First-principles data

1. rutile SnO2 (space group P42/mnm), Re on Sn's site, in its lowest form at each charge: DFT-HSE06 (remark: the supercell may bias an open shell's anisotropy; not checked against measurements) Fermi level above E$_{V}$ at which the stable charge state changes between +1 and 0, for a hydrostatic volume change of -1.5% 2.547 eV, Fermi level above E$_{V}$ at which the stable charge state changes between +1 and 0, for a hydrostatic volume change of +1.5% 2.464 eV, defect level E(+1/0) − E$_{v}$, (001) biaxial strain of -2% 2.596 eV, defect level E(+1/0) − E$_{v}$, (001) biaxial strain of +2% 2.448 eV, (+1/0) charge transition level above the VBM at -1% strain under uniaxial stress along [100] 2.513 eV, (+1/0) charge transition level above the VBM at +1% strain under uniaxial stress along [100] 2.497 eV
2. CaO (burnt lime) (space group Fm$\bar{3}$m, #225), tensile loading in the [111] direction, uniaxial stress state: DFT-r2SCAN (remark: past the first instability in r2SCAN) deformation energy ΔE at 20% strain in tension 334.9 meV/atom, deformation energy ΔE at 22.5% strain in tension 419.3 meV/atom, deformation energy ΔE at 25% strain in tension 511.2 meV/atom, deformation energy ΔE at 27.5% strain in tension 609.7 meV/atom, deformation energy ΔE at 30% strain in tension 714.2 meV/atom, deformation energy ΔE at 32.5% strain in tension 823.8 meV/atom
3. Ta$_{2}$Si (ditantalum silicide) (space group I4/mcm, #140), unsupported 0.39-nm-thick nanosheet with (101) faces, made, 6 atomic planes, both surfaces ending in Ta 0.34 Å above the adjacent Si plane as cut: RPBE on rescaled r²SCAN geometries (remark: not checked against measurements) energy ΔE above the bulk crystalline phase (T = 0 K) 1.182 eV per atom, energy relative to bulk, normalised to the nominal surface area (T = 0 K) 2.27 J/m²
4. zinc-blende InAs (space group F-43m), Sc on In's site, neutral: HSE06 (partly with r²SCAN force constants) + T-matrix (remark: not checked against measurements) lowest frequency of resonant phonon scattering, identified from phase shifts, sharp or broad 2.4 THz
5. 2×1-reconstructed Ge(100) with each dimer atom terminated by one H, reaction Ge-H* + Ti(NMe2)4 → Ge-Ti(NMe2)3* + HNMe2 (ligand exchange on a hydrogen-ended surface), A = 1.28 nm² per surface cell: transition-state theory on HSE06-D3(BJ)//r²SCAN+rVV10 (remark: not checked against measurements; a lower path may exist) log10 of the rate coefficient in s⁻¹ for crossing the barrier out of the adsorbed state at 100 °C 8.5, log10 of the rate coefficient in s⁻¹ for crossing the barrier out of the adsorbed state at 200 °C 9.4, log10 of the rate coefficient in s⁻¹ for crossing the barrier out of the adsorbed state at 300 °C 10.0, log10 of the rate coefficient in s⁻¹ for crossing the barrier out of the adsorbed state at 400 °C 10.4
6. wurtzite GaN (space group P63mc), Fe on Ga's site next to Sn on Ga's site, charge +1, spin 5/2, about Cs symmetry, nucleus: Ga with 4 N at 1.92 to 1.97 Å, 3.23 Å from the atom with the most spin, mean of 2 alike: DD-PBE0 on HSE06 geometries site spin magnetisation (Voronoi-cell integration) 0.011 electrons
7. atomic O adsorbed on Ru(10-15) precovered with 0.6 cymene per nm², 1.69 nm² cell, cymene: p-cymene: RPBE//rev-vdW-DF2 (remark: the same calculation in rev-vdW-DF2 missed its lab check on clean surfaces; the search may have missed a lower arrangement of the layer; the clean surface's cell may differ in width) coverage-induced change in adsorption energy from the clean surface (positive if weaker) -0.08 eV
8. amorphous form of InGaZnO$_{4}$, Ga atom (bonded to 4 O; 2.34 Å from the defect) at interstitial H (charge +1; as a hydroxyl; nearest metals Ga at 2.3 Å, In at 2.5 Å, Zn at 2.5 Å, In at 2.8 Å and In at 3.4 Å): DFT-r2SCAN (remark: not checked against measurements; a learned potential made the glass; includes a lasting rearrangement of the glass; without the cell's charged background, about 0.2 eV higher per unit of positive charge; with the core hole its sign may differ) initial-state gallium 1s core-electron binding energy minus its mean value in the film without defects -0.28 eV, initial-state chemical shift of the Ga 1s XPS binding energy from the same atom's defect-free value -0.10 eV
9. monoclinic ZrO2 (space group P21/c), In on Zr's site, charge 0, spin 1/2, about C1 symmetry, nucleus: O with 3 Zr at 2.10 to 2.17 Å and 1 O at 2.33 Å, 2.33 Å from the atom with the most spin: PBEsol on HSE06 geometries (remark: a lower, rearranged state exists) ¹⁷O A$_{iso}$ -30.1 MHz, A$_{dip}$(¹⁷O) (A∥ = A$_{iso}$ + 2A_dip) -45.7 MHz, nuclear quadrupole coupling constant of ¹⁷O -4.50 MHz, site spin magnetisation (Voronoi-cell integration) 0.298 electrons
10. hydroxylated m-HfO$_{2}$(001) at a bridging OH coverage of 7.6 nm⁻², surface Hf atom (bonded to 6 O, and to F of the adsorbate; 1.2 Å below the adsorbate-free surface's top heavy atom) beside intact adsorbed hexafluoroacetylacetone (enol), surface concentration Γ = 0.95 nm⁻²: PBEsol ΔSCF on r²SCAN+rVV10 geometries (remark: its lab check passed, but had no case like this; its calibration, in a metal, may not carry over; at best metastable, as a reacted form is lower; less sure for a transition metal in a compound) binding energy E$_{b}$ of the hafnium 4f7/2 level with respect to the vacuum level of the surface without adsorbates (calibrated to one measured line) 21.49 eV
11. bare Mo(110), band of the antisymmetric Mo-N stretch of NH bonded to two Mo and N (mixed with the skeletal bend at NH bonded to two Mo and N; Mo-N stretch of NH2 bonded to Mo and N; one mode per cell) at the reacting site after the step N2H4 → NHNH2* + H* (N2H4 dissociates at a bond to H), 1.1 nm² cell: rev-vdW-DF2 (remark: the product may have lower forms) mean bond length ⟨r⟩ of the stretching bonds 2.197 angstrom
12. non-crystalline Ga-Zn oxide of metal composition Ga:Zn = 1:2, O atom (of a hydroxyl; neighbours Ga at 1.87 Å (which has 4 O), Zn at 2.08 Å (4 O), Zn at 2.20 Å (4 O); H at 0.974 Å; 0.97 Å from the defect) at interstitial H (charge +1; as a hydroxyl; nearest metals Zn at 2.5 Å, Ga at 2.5 Å, Zn at 2.6 Å, Zn at 2.9 Å and Zn at 3.1 Å), 1 eV line broadening, absolute energy scale set by the measured peak of ZnO: LAK with a full core hole on r²SCAN geometries (remark: not checked against measurements; a learned potential made the glass) peak absorption cross section at the oxygen K edge (1st peak out of 2) 1.32 Mb, absolute height of the 2nd of 2 peaks in the oxygen K-edge absorption spectrum 1.13 Mb
13. HfZrO4 (space group Pc), Y on Zr's site next to a vacancy of O, polar orthorhombic phase, Hf and Zr in alternate (001) planes, charge +2, spin 1/2, on the O site with 1 Hf and 2 Zr at a mean 2.11 Å, about C1 symmetry, nucleus: Hf with 7 O at 2.07 to 2.24 Å, 2.11 Å from the atom with the most spin: DD-PBE0 on HSE06 geometries (remark: the isotropic part lacks core polarization) isotropic hyperfine coupling constant of ¹⁷⁷Hf -15.2 MHz, ¹⁷⁷Hf anisotropic hyperfine parameter b (A∥ = a + 2b) -0.35 MHz
14. magnesium aluminium oxide spinel (space group Fd$\bar{3}$m, #227), interstitial cobalt atom (Co$_{i}$), Δμ$_{i}$ = 0 for all elements, relative to the elemental phases: DFT-HSE06 (remark: a lower state may be missing; a hybrid suits this metal reservoir poorly; not checked against measurements) ΔH$_{f}$ (E$_{F}$ = E$_{VBM}$ + E$_{g}$/2) 3.79 eV, equilibrium charge state for a mid-gap Fermi level 2 e, formation energy in the +3 charge state with the Fermi level at the valence band maximum -4.31 eV, formation energy in the +2 charge state with the Fermi level at the valence band maximum -3.39 eV, formation energy in the +1 charge state with the Fermi level at the valence band maximum 0.51 eV, formation energy in the 0 charge state with the Fermi level at the valence band maximum 6.85 eV
15. gas-phase dissociative ionization e⁻ + GaMe(OtBu) → Ga(OtBu)⁺ + CH3 + 2 e⁻: CCSD(T)//ωB97X-D3(BJ) (remark: not checked against measurements) thermodynamic energy threshold E$_{thr}$ at 0 K 9.75 eV
16. alpha-quartz silicon(IV) oxide (space group P3$_{2}$21, #154), tin–copper complex (Sn$_{Si}$–Cu$_{i}$), most stable geometry for each charge state: DFT-HSE06 (remark: not checked against measurements) trap level E$_{t}$ − E$_{v}$ (2+/+) 1.61 eV, d(E$_{T}$ − E$_{V}$)/dp, +2/+1 level 81 meV/GPa, pressure dependence of the (+2/+1) level depth below E$_{C}$, d(E$_{C}$ − E$_{T}$)/dP 24 meV/GPa
17. non-crystalline Ga-Zn oxide of metal composition Ga:Zn = 5:1, Zn atom (neighbours O at 1.94, 1.99, 2.01, 2.04 and 2.41 Å; nearest metal Ga at 2.77 Å; 3.93 Å from the defect) at interstitial H (charge +1; as a hydroxyl; nearest metals Ga at 2.5 Å, Ga at 2.6 Å, Ga at 2.6 Å, Ga at 2.7 Å and Ga at 3.3 Å): HSE06 on r²SCAN geometries (remark: such values missed their lab check; a learned potential made the glass; includes a lasting rearrangement of the glass) ⁶⁷Zn NQCC (C_Q) -14.8 MHz, asymmetry parameter of the nuclear quadrupole interaction 0.86
18. RhCl3(a) → RhCl2(a) + Cl(a) on the Rh(111) surface with a preadsorbed hydrogen density of 11.9 atoms/nm², 1.01 nm² surface supercell: rev-vdW-DF2 (remark: this method missed its lab check on clean surfaces' barriers) activation energy from the adsorbed reactant 0.26 eV, energy of the activated complex relative to the reactant in the gas phase -3.52 eV
19. 3C-carborundum, vanadium incorporated on the silicon sublattice, total magnetic moment 0 μB for q = +1 and 1 μB for q = 0: HISS (remark: such barriers missed their lab check, and real ones can be far lower) Marcus activation energy for electron capture by the defect in charge state +1 0.98 eV, classical barrier to hole trapping by the defect in charge state 0, from configuration-coordinate curves 0.39 eV, nonradiative hole capture barrier in the Marcus approximation, charge state 0 before capture 0.34 eV
20. (Mg, Nb) co-doped monoclinic Hf$_{0.5}$Zr$_{0.5}$O$_{2}$ (P21/c) with 6.25% Mg and 12.5% Nb on the cation sites, zero external stress, random alloy modelled by one Hf$_{13}$Zr$_{13}$Nb$_{4}$Mg$_{2}$O$_{64}$ SQS: DFT-r2SCAN (remark: not checked against measurements) orientationally averaged ε$_{∞}$ 4.82
21. clean Cu$_{2}$O(111) slab, C atom (in C2F3O2; bonded to 2 O and C) of reacted CF3COOH (split into C2F3O2 (on Cu) and H (on O)), surface concentration Γ = 0.81 nm⁻²: PBEsol ΔSCF on r²SCAN+rVV10 geometries (remark: its lab check passed, but had no case like this; another termination may be more stable; the surface is metastable, as it has a lower form; includes a rearrangement of the slab; other products may be lower; less sure, as electrons probably drifted into a level that the hole pulls down) binding energy E$_{b}$ of the carbon 1s level with respect to the vacuum level of the surface without adsorbates (calibrated to one measured line) 292.94 eV
22. an O vacancy near the interface of SiO2 on 4H-SiC(1-100), 0.4 Å into the amorphous SiO2 from interface 1, at a site bonded to 2 Si: HISS (remark: one site in one model; its rebonding leaves an atom further out short of a bond; involves a charge that breaks a bond of the interface's own; the same calculation in HSE06 missed its lab check) defect effective U parameter centered on charge state 0 2.53 eV, defect effective U parameter centered on charge state -1 0.81 eV
23. I-adsorbed Al(100) (θ = 3.1 I/nm², initially adsorbate-free surface), surface area of 1.27 nm² per cell: r²SCAN+rVV10 (remark: a rebuilt layer, which a real surface needn't reach; this method missed its lab check on level shifts) WF 4.88 eV, Δφ vs. the unmodified surface 0.46 eV
24. Ir in place of one Si atom in the top plane of the Si/Ti-terminated Ti5Si3(0001) surface: r²SCAN+rVV10 on rescaled rev-vdW-DF2 geometries (remark: the same calculation in rev-vdW-DF2 missed its lab check on pure metals; the slab may have a lower magnetic state) E$_{sub}$ (Ir replacing Si, solid Ir and Si as references) 0.62 eV
25. wurtzite zinc monoxide, silver–indium complex (Ag$_{Zn}$–In$_{Zn}$), charge +1, spin 1/2, about C1 symmetry, nucleus: In with 4 O at 2.01 to 2.06 Å, part of the defect, 3.55 Å from the atom with the most spin: r²SCAN on HSE06 geometries (remark: rough, as it's sensitive to the k-mesh; the isotropic part lacks core polarization) Fermi contact hyperfine parameter a of ¹¹⁵In -6.44 MHz, ¹¹⁵In dipolar hyperfine coupling T (A∥ = A$_{iso}$ + 2T) -0.28 MHz
26. 2×1-reconstructed Si(100) with each dimer atom terminated by one H, reaction Si-H* + Mn(iPr-amd)2 → Si-Mn(iPr-amd)* + HiPr-amd (ligand exchange on a hydrogen-ended surface; iPr-amd = N,N'-diisopropylacetamidinato), A = 1.18 nm² per surface cell: HSE06-D3(BJ)//r²SCAN+rVV10 (remark: not checked against measurements) pre-reaction adsorption energy, negative when bound -1.07 eV, E(separated products) − E(separated reactants) 0.27 eV, reaction energy at the most stable site found, from separated reactants to separated products 0.04 eV, product-complex energy relative to the separated reactants (products adsorbed, not yet desorbed) -1.40 eV, ΔE$_{des}$ of the gaseous product 1.66 eV
27. the reaction AlH2I* → AlH2* + I* on Al/Cu-terminated η2-CuAl(001) (axes b < c < a): harmonic transition-state theory on RPBE//rev-vdW-DF2 log10 k$_{f}$(200 °C) in s⁻¹ 9.0, log10 k$_{f}$(300 °C) in s⁻¹ 9.5, log10 k$_{f}$(400 °C) in s⁻¹ 9.9, log₁₀(k_−1/s⁻¹), reverse step, per site with θ = 1 for each reacting adsorbate, T = 300 °C 9.9, log10 of the reactive sticking coefficient at 300 °C 0.0
28. Ga3AlP4 (space group P-43m), Pt on Al's site, an ordered alloy: DFT-r2SCAN (remark: the spin is unsure) number of unpaired spins in charge state +2 1, number of unpaired spins in charge state -2 1, number of unpaired spins in charge state -3 0.0, μ_Pt in the PAW sphere at defect charge state q = +2 0.24 μ_B, μ_Pt in the PAW sphere at defect charge state q = -2 0.33 μ_B
29. a-InGaZnO (In:Ga:Zn = 4:1:1), In atom (bonded to 5 O at 2.04 to 2.22 Å), undefected host, quenched structure no. 5: DFT-r2SCAN (remark: such values missed their lab check, which had only other elements; a learned potential made the glass) indium-115 quadrupolar coupling C_Q 245 MHz, asymmetry parameter of the nuclear quadrupole interaction 0.81
30. amorphous Ga-Zn oxide (Ga:Zn = 1:1), Zn atom (bonded to 4 O; 3.43 Å from the defect) at interstitial H (charge +1; as a hydroxyl; nearest metals Zn at 2.2 Å, Ga at 2.3 Å, Zn at 2.4 Å, Zn at 2.6 Å and Ga at 2.6 Å): LAK on r²SCAN geometries (remark: such values missed their lab check; a learned potential made the glass) ⁶⁷Zn NQCC (C_Q) -18.7 MHz
31. beta-trisilicon tetranitride, boron–carbon complex (B$_{Si}$–C$_{Si}$), spin magnetic moments of 1 and 0 μB in charge states 0 and -1, respectively, metastable in charge state -1: DD-r²SCAN (remark: the pair isn't bound at some charges; from an extrapolated curve; such barriers missed their lab check, and real ones can be far lower) classical barrier to hole trapping by the defect in charge state -1, from configuration-coordinate curves 0.59 eV
32. Si$_{3}$H$_{8}$* → SiH$_{3}$SiHSiH$_{3}$* + H* on Si-terminated Mo$_{3}$Si(110) with 8.9 Si/nm² preadsorbed, in-plane cell area 1.35 nm²: harmonic transition-state theory on RPBE//rev-vdW-DF2 (remark: the barrier may be too low, as DFT didn't follow the whole path) log₁₀(k_−1/s⁻¹), reverse step, per site with θ = 1 for each reacting adsorbate, T = 300 °C -1.9, log10 of the reactive sticking coefficient at 300 °C -12.8